compound & symmetry & system & observed & functional & result \\
\hline
YMn7O12 & Im-3 & - & - & PBEsol+DMFT at 600 K & average long-lived magnetic moment of the Mn atoms from DMFT 3.9 μ_B \\
Mg$_{2}$Ir$_{2}$Si & C2/c, monoclinic & ISPIN = 1 & - & DFT-r2SCAN & shear modulus μ 49 GPa; Young's modulus E 130 GPa \\
CaMn2Sb2 & P-3m1 & - & - & r2SCAN+rVV10 & energy liberated on incorporation of N$_{2}$ 2.20 eV per molecule \\
HfPtSi & P-62m, hexagonal & - & - & DFT-r2SCAN & magnetic moment 0.00 Bohr magnetons per atom \\
UNpMoB$_{6}$ & Pbam, orthorhombic & - & - & DFT-r2SCAN & formation enthalpy -0.59 eV per atom \\
Li4Mg2AlSi & P-4m2 & - & - & DFT-HSE06 & magnetic moment 0.00 Bohr magnetons per atom \\
CsKMnFe$_{4}$O$_{9}$ & Cmcm, orthorhombic & - & - & r2SCAN+U & calculated bandgap 1.52 eV \\
thallium iodide (TlI) & P6$_{3}$/mmc, hexagonal & - & TlI (Cmcm): density 7.09 g/cm³ (288 to 298 K), cohesive energy 425 kJ/mol (heats of formation) & r2SCAN+rVV10 & density ρ 6.55 g cm⁻³; formation energy with respect to competing phases 30 meV/atom; cohesive energy (E$_{coh}$) 2.60 eV per atom \\
SrCoSi & P4/nmm & - & - & DFT-r2SCAN & formation enthalpy -0.42 eV per atom \\
SrCaF$_{4}$ & I4$_{1}$/amd, tetragonal & - & - & DFT-PBE & formation enthalpy -3.91 eV per atom \\
ZnMnCr$_{2}$O$_{6}$ & R3, rhombohedral & - & - & DFT-PBE & magnetic moment 0.30 Bohr magnetons per atom \\
HoPtSb & F-43m & - & - & DFT-PBE & density ρ 11.16 g cm⁻³; electronic density of states at the Fermi level N(E$_{F}$) 0.00 per eV per atom \\
K$_{3}$Lu(O$_{2}$)$_{3}$ & Cm, monoclinic & - & - & DFT-HSE06 & average volume per atom 17.6 Å³/atom \\
AuIO$_{4}$ & C2/c, monoclinic & - & - & DFT-PBE & density ρ 7.05 g cm⁻³; formation energy with respect to competing phases 83 meV/atom; cohesive energy (E$_{coh}$) 2.91 eV per atom \\
Cs$_{8}$Cu$_{7}$Cl$_{16}$ & Immm, orthorhombic & - & - & DFT-r2SCAN & average volume per atom 34.1 Å³/atom \\
CuBrCl$_{8}$ & P1, triclinic & - & - & DFT-PBE & formation enthalpy -0.12 eV per atom \\
TaNbCN & R3m, rhombohedral & - & - & DFT-r2SCAN & bulk modulus B 314 GPa \\
LuAuS2 & P21/c & - & - & DFT-r2SCAN & density ρ 8.03 g cm⁻³; formation energy with respect to competing phases 67 meV/atom; cohesive energy (E$_{coh}$) 4.84 eV per atom \\
MgSiF6 & P312 & - & - & DFT-r2SCAN & calculated bandgap 8.95 eV \\
Sr$_{2}$Bi$_{5}$O$_{8}$Cl$_{3}$ & P4/mmm, tetragonal & - & - & the learned potential PET-MAD, at its own relaxed structure and not DFT's & MLIP-relaxed volume 18.94 Å³/atom; MLFF-predicted E$_{form}$ after MLFF relaxation -1.798 eV per atom; energy relative to competing phases from a machine-learning potential at its own optimized geometries 49 meV/atom \\
LaNi$_{2}$Pt$_{3}$ & P6/mmm, hexagonal & - & - & DFT-PBE & density ρ 13.56 g cm⁻³; formation energy with respect to competing phases -43 meV/atom; cohesive energy (E$_{coh}$) 5.73 eV per atom; electronic density of states at the Fermi level N(E$_{F}$) 0.88 per eV per atom \\
SrLaTi$_{2}$O$_{6}$ & I-42m, tetragonal & - & - & PBEsol+DMFT at 600 K, paramagnetic & mass enhancement m*/m from DFT+DMFT 1.4; DMFT-calculated electronic heat capacity coefficient per f.u. 11.8 mJ/(mol K²); largest DMFT instantaneous local moment m$_{inst}$ along the spin quantisation axis 1.26 μ_B; largest long-lived local moment along one axis in paramagnetic DMFT 0.2 μ_B; DMFT-calculated electronic gap of the paramagnet 0.0 eV \\
Ru$_{2}$OsCu & P-6m2, hexagonal & - & - & DFT-r2SCAN & density ρ 14.22 g cm⁻³; formation energy with respect to competing phases 45 meV/atom; cohesive energy (E$_{coh}$) 6.11 eV per atom; electronic density of states at the Fermi level N(E$_{F}$) 0.63 per eV per atom \\
lead fluorobromide (PbBrF) & Pnma, orthorhombic & - & - & DFT-r2SCAN & magnetic moment 0.00 Bohr magnetons per atom \\
KZrSe$_{2}$ & R-3m, rhombohedral & - & - & DFT-HSE06 & density ρ 4.74 g cm⁻³ \\
Ba$_{4}$CaS$_{5}$ & R-3m, rhombohedral & - & - & r2SCAN+rVV10 & average volume per atom 30.6 Å³/atom \\
nickel aluminate (NiAl$_{2}$O$_{4}$) & Imma, orthorhombic & - & - & DFT-PBE & largest local moment 1.53 μ_B; magnetization 0.00 T; energy by which FM order is favored over the best competing order -20 meV per magnetic atom \\
NaTlCrCl$_{4}$ & Pmmm, orthorhombic & - & - & DFT-r2SCAN & density ρ 3.14 g cm⁻³; formation energy with respect to competing phases 148 meV/atom; cohesive energy (E$_{coh}$) 3.10 eV per atom \\
Cs$_{2}$AgSb & Cmcm, orthorhombic & - & - & DFT-PBE & average volume per atom 43.8 Å³/atom \\
CsPbVS$_{4}$ & I222, orthorhombic & - & - & DFT-PBE & average volume per atom 37.5 Å³/atom \\
ThCuGa & I4$_{1}$md, tetragonal & - & - & DFT-PBEsol & formation enthalpy -0.39 eV per atom \\
W9P & P4/nmm & - & - & DFT-PBE & formation enthalpy -0.05 eV per atom \\